Computed values

| crystal | symmetry | system | functional | volume [Å³/atom] |
|---|---|---|---|---|
| C14 ZrMn₂ | P6₃/mmc | +1.5% uniaxial strain along [11-20] | PET-OMat-S (machine-learned potential) | 14.4 |